compound, symmetry, system, method, electron affinity [eV]
CdHgS2, -, "(11-20) film, about 8 Å thick ({110} on the underlying cubic axes)", DFT (PBE), 4.69
aluminum arsenide, -, "(10-10)-oriented slab, about 14 Å thick", DFT-LDA, 3.99
monoclinic KO3Cl, P21/m, "(010) surface, 16.8 Å film", HSE06@PBE, 0.86
tetragonal barium zirconate, I4/mcm, "(100) surface, 11.9 Å film", PBE0@PBE, 1.38